With r2SCAN and r2SCAN+rVV10, we obtain for tetragonal InMg₂AgTe₄ (I4̄2m, #121) (remark: signs depend on the cell's orientation) an electro-optic tensor element r63 of -4.40 pm/V and an electro-optic tensor element r41 of -3.74 pm/V.

Calculations on triclinic ordered GeSe₀.₈₇₅S₀.₁₂₅ (P1̄, #2) with HSE06 + SOC yield a σ/τ in the direction of maximum conductivity at zero doping and T = 900 K of 0.0044 ×10¹⁸ per Ω m s, a second-largest eigenvalue of the σ/τ tensor at zero doping and 900 K of 0.0023 ×10¹⁸ per Ω m s and an undoped σ/τ along the least conducting axis at 900 K of 0.0016 ×10¹⁸ per Ω m s.

With DFT (r2SCAN), we obtain for AlMo4S8 (R3m) an enthalpy of formation of -1.00 eV/atom.

With DFT (r2SCAN), we obtain for Ga2AlN3 (Imm2) (at 600 K) a third-order force as a percentage of the second-order force for classical thermal displacements of 19, a four-phonon percentage of the total scattering rate of heat-carrying phonons of 6 and a coherence contribution to lattice thermal conductivity in percent of 0.00.

With r2SCAN+rVV10, we obtain for tetragonal In₅CuSe₄S₄ (P4̄2m, #111) (600 K) a κL along a of 1.8 W/m-K, a lattice thermal conductivity along the b axis of 1.8 W/m-K and a lattice thermal conductivity along the c axis of 1.3 W/m-K.

Calculations on huttonite (thorium silicate) with DFT (r2SCAN) yield an electron–LO-phonon coupling constant αe of 9.11, a Fröhlich coupling constant α for holes of 5.14, a hole polaron binding energy of 342 meV and an effective LO phonon energy ħω_LO of 62 meV.

Calculations on tetragonal Al₂SiO (I4̄2d, #122) with HSE06 + SOC yield a Sa (undoped, 300 K) of 30 uV/K, a Sa (undoped, 600 K) of 32 uV/K, a Sa (undoped, 900 K) of 31 uV/K, a thermopower S (undoped, c direction, 300 K) of -1 uV/K, a thermopower S (undoped, c direction, 600 K) of -10 uV/K and a thermopower S (undoped, c direction, 900 K) of -13 uV/K.

With HSE06 + SOC, we obtain for hole-type charge carriers in rhombohedral ordered Hg₀.₂Cd₀.₈Se (R3m, #160) a thermoelectric power at 300 K and a carrier density of 1e+18 cm⁻³ of 429 uV/K, a thermoelectric power at 300 K and a carrier density of 1e+19 cm⁻³ of 237 uV/K, a thermoelectric power at 300 K and a carrier density of 1e+20 cm⁻³ of 93 uV/K and a thermoelectric power at 300 K and a carrier density of 1e+21 cm⁻³ of 37 uV/K.

Calculations on trigonal Zn₂SrBaO₂Se₂ (P3m1, #156) with DFT (r2SCAN) yield a frequency of the strongest Raman-active phonon of 69 cm⁻¹, a percentage of the total Raman spectral area in the strongest line of 24, a Raman efficiency dS/dΩ of the most intense line of 100 ×10⁻⁹ per cm per sr, a Raman scattering efficiency integrated over the whole spectrum of 420 ×10⁻⁹ per cm per sr and a directionally averaged high-frequency permittivity of 4.88.

Calculations on rhombohedral sodium yttrium sulfide (NaYS₂) (R3̄m, #166) with DFT (r2SCAN) yield a static relative permittivity of 12.2.

Calculations on rhombohedral Ti₂ZnMgO₆ (R3, #146) (600 K) with DFT (r2SCAN) yield a median phonon mean free path for heat conduction of 19 nm, a median group velocity of heat-carrying phonons of 4.1 km s⁻¹ and a median τ of heat-carrying phonons of 3.6 ps.

Calculations on iridarsenite (iridium diarsenide) with HSE06 + SOC yield a thermopower S (undoped, best-conducting direction, 600 K) of 679 uV/K, a thermopower S (undoped, best-conducting direction, 900 K) of 424 uV/K, a S (undoped, second-best conducting axis, 600 K) of 699 uV/K, a S (undoped, second-best conducting axis, 900 K) of 477 uV/K, a zero-doping Seebeck coefficient at 600 K in the third most conductive principal direction of 515 uV/K and a zero-doping Seebeck coefficient at 900 K in the third most conductive principal direction of 300 uV/K.

With r2SCAN + SOC, we obtain for monoclinic Pd₄Zr₃As₄ (Pm, #6) (remark: The undoped crystal's own electrons and holes change the coefficient by 10 μV/K or more up to 10²⁰ per cm³ at 300 K, up to 10²¹ at 600 K and up to 10²¹ at 900 K, and the second set's often at heavier doping and lower temperature too. Those values, of which some even have their sign reversed, hang on the overlap, and on giving electrons and holes the same relaxation time. r2SCAN can close a real gap. HSE06 gives these bands no gap) a Seebeck coefficient S of the undoped material at 300 K of -3 uV/K, a Seebeck coefficient S of the undoped material at 600 K of 2 uV/K and a Seebeck coefficient S of the undoped material at 900 K of 6 uV/K.

With r2SCAN+U, we obtain for triclinic GaMn₂ZnO₆ (P1, #1) (300 K) a κph of 8.8 W/m-K, a lattice thermal conductivity κl in the absence of isotopic disorder of 8.9 W/m-K, a lattice thermal conductivity including grain-boundary scattering (100 nm grains) of 5.3 W/m-K, a lattice thermal diffusivity of 2.8 mm²/s, a volumetric heat capacity at constant volume of 3.18 MJ/(m³ K) and an anharmonic phonon linewidth as a percentage of phonon frequency (weighted by heat capacity) of 1.8.

With HSE06 + SOC, we obtain for hole-type charge carriers in monoclinic CdAg₄Si₂S₇ (Cc, #9) a thermoelectric power at 900 K and a carrier density of 1e+18 cm⁻³ of 672 uV/K, a thermoelectric power at 900 K and a carrier density of 1e+19 cm⁻³ of 473 uV/K, a thermoelectric power at 900 K and a carrier density of 1e+20 cm⁻³ of 276 uV/K and a thermoelectric power at 900 K and a carrier density of 1e+21 cm⁻³ of 87 uV/K.

Calculations on orthorhombic ordered MgTe₀.₇₅S₀.₂₅ (Pmn2₁, #31) with r2SCAN+rVV10 and r2SCAN yield an elastic stiffness C44 of 12.6 GPa, an elastic stiffness C55 of 12.8 GPa and an elastic stiffness C66 of 13.5 GPa.

Calculations on monoclinic Pt₂CuS₄ (P2/m, #10) with DFT (r2SCAN) yield a constant-volume temperature coefficient of the bandgap at 300 K of -0.08 meV/K, a band gap ZPR at fixed lattice parameters of -25 meV and an explicit electron-phonon contribution to the Eg shift at 300 K (zero-point plus thermal) of -35 meV.

Calculations on hole-type charge carriers in hexagonal SnZnY (P6₃/mmc, #194) with r2SCAN + SOC (remark: The undoped crystal's own electrons and holes change the coefficient by 10 μV/K or more up to 10²¹ per cm³ at 300 K, up to 10²¹ at 600 K and up to 10²¹ at 900 K, and the second set's often at heavier doping and lower temperature too. Those values, of which some even have their sign reversed, hang on the overlap, and on giving electrons and holes the same relaxation time. r2SCAN can close a real gap. HSE06 gives these bands no gap) yield a thermoelectric power at 900 K and a carrier density of 1e+18 cm⁻³ of -27 uV/K, a thermoelectric power at 900 K and a carrier density of 1e+19 cm⁻³ of -27 uV/K, a thermoelectric power at 900 K and a carrier density of 1e+20 cm⁻³ of -26 uV/K and a thermoelectric power at 900 K and a carrier density of 1e+21 cm⁻³ of -9 uV/K.

Calculations on hole-type charge carriers in monoclinic HgAg₂SiTeSe₃ (Cm, #8) with r2SCAN + SOC (remark: The undoped crystal's own electrons and holes change the coefficient by 10 μV/K or more up to 10¹⁹ per cm³ at 600 K and up to 10²⁰ at 900 K, and the second set's often at heavier doping and lower temperature too. Those values, of which some even have their sign reversed, hang on the gap, and on giving electrons and holes the same relaxation time. r2SCAN usually makes a gap too narrow. HSE06 gives these bands a gap of 0.81 eV) yield a thermoelectric power at 900 K and a carrier density of 1e+18 cm⁻³ of -117 uV/K, a thermoelectric power at 900 K and a carrier density of 1e+19 cm⁻³ of 42 uV/K, a thermoelectric power at 900 K and a carrier density of 1e+20 cm⁻³ of 296 uV/K and a thermoelectric power at 900 K and a carrier density of 1e+21 cm⁻³ of 124 uV/K.

Calculations on rhombohedral MgBi₂Te₄ (R3̄m, #166) with r2SCAN and r2SCAN+rVV10 yield a static relative permittivity of 48.5.

With r2SCAN and r2SCAN+rVV10, we obtain for orthorhombic GST124 (GeSb₂Te₄) (Pbam, #55) an ωLO,max of 185 cm⁻¹.

Calculations on 3R-cuprous ferrite with r2SCAN+U and PBEsol+U yield a vibrational frequency with the highest IR intensity of 346 cm⁻¹, an intensity of the strongest IR band of 2024 km/mol, a sum of infrared (IR) band intensities of 2651 km/mol and an ωLO,max of 672 cm⁻¹.

In the lab, BaO2 (I4/mmm) shows a refractive index of 1.775 (at 589 nm, middle principal value). With hybrid DFT (HSE06), we obtain for monoclinic barium peroxide (BaO₂) (P2₁/c, #14) an electronic dielectric constant of 3.16, an optical index n of 1.78, a birefringence magnitude of 0.100, a normal-incidence reflectance below the band gap of 0.078 and an αel of 5.29 Å³ per formula unit.

Calculations on monoclinic MnCu₄Si₂S₇ (C2, #5) with DFT (r2SCAN) yield an rms vibrational amplitude of Cu in the a direction at 298 K of 0.125 Å, a square root of the b-axis mean-square displacement of Cu at 298 K of 0.121 Å, a square root of the c-axis mean-square displacement (MSD) of Cu at 298 K of 0.121 Å, an rms vibrational amplitude of Mn in the a direction at 298 K of 0.124 Å, a square root of the b-axis mean-square displacement of Mn at 298 K of 0.107 Å and a square root of the c-axis mean-square displacement (MSD) of Mn at 298 K of 0.106 Å.